monoclinic Ac1 Li1 N3 Nb1 (#15) by HSE06 => theoretical band-gap energy 1.78 eV
β-Sr₂GeN₂ by HSE06 => theoretical band-gap energy 0.00 eV
orthorhombic Br3 I1 Rb1 (#59) by HSE06 => theoretical band-gap energy 0.00 eV
perovskite TlCrO₃ by HSE06 => theoretical band-gap energy 1.40 eV
Ag5Ga (C2/m) by r²SCAN => theoretical band-gap energy 0.00 eV
monoclinic La6 Se5 (#12) by HSE06 => theoretical band-gap energy 0.00 eV
tetragonal Ag3 Ga4 In1 Sr2 (#115) by r²SCAN => theoretical band-gap energy 0.00 eV
RaSc2F8 (C2) by HSE06 => theoretical band-gap energy 8.90 eV
monoclinic C₁₂H₆Li₂O₄ (dilithium naphthalenedicarboxylate) (#14) by r²SCAN+rVV10 => theoretical band-gap energy 2.64 eV
CaTbMo2O8 (I-4) by HSE06 (remark: 4f levels left out) => theoretical band-gap energy 1.58 eV
BaNd2O4 (Pnma) by HSE06 (remark: 4f levels left out) => theoretical band-gap energy 4.54 eV
Fr3RhCl6 (C2/m) by HSE06 => theoretical band-gap energy 3.58 eV